Simulation summary

We ran r²SCAN on the (10-14) dolomite-type CaSn(BO3)2 surface (top layer O, then O and B, from the bulk band edges) and found that its electron affinity χ is 2.71 eV. When the (0001) surface of nitratine (NaNO3) (R-3c) (ending in half a plane of Na over NO3, from the bulk band edges) is calculated with HSE06, the electron affinity χ is 2.04 eV. We ran HSE06 on the (001) surface plane of barium calcium gallium fluoride BaCaGaF7 (P2/c) (top layer 3 F, then Ba, from the bulk band edges) and found that its electron affinity χ is 0.26 eV. We ran r²SCAN on the (10-1) surface plane of copper tin fluoride CuSnF6 (P-1) (top layer a half layer of F, then 2 F, CuSn, 2 F and 2 F, from the bulk band edges) and found that its electron affinity χ is 6.80 eV.